Computed values

Mo6Nb (R-3m)
functional: DFT-HSE06
mean density of states in a window of roughly ±0.2 eV centred on EF: 0.363 states/eV per atom

Mo5V3 (Im-3m)
functional: DFT-PBEsol
mean density of states in a window of roughly ±0.2 eV centred on EF: 0.538 states/eV per atom
arithmetic mean of the Voigt and Reuss shear moduli: 95.69 GPa
modulus of elasticity (Hill average): 255.1 GPa
elastic stiffness constant C11: 445.6 GPa
elastic stiffness constant C12: 158.8 GPa
elastic stiffness constant C44: 72.60 GPa

GaMgBa (P4/nmm), on the lattice of BaMgSi
functional: AM05
mean density of states in a window of roughly ±0.2 eV centred on EF: 0.724 states/eV per atom

Ni2KSe2 (I4/mmm), at 8 GPa
functional: mBEEF
mean density of states in a window of roughly ±0.2 eV centred on EF: 0.917 states/eV per atom